Computed values

* LiIrSn4 (I4/mcm), r2SCAN structure: GGA-PBEsol ρ₀λ product along a (constant mean free path approximation) 61.4 ×10⁻¹⁶ Ω m², product of bulk resistivity and electron mean free path for current along c, with constant mean free path 20.5 ×10⁻¹⁶ Ω m², ρ×λ figure of merit (constant mean free path, from the isotropic average of the conductivity tensor) 36.9 ×10⁻¹⁶ Ω m²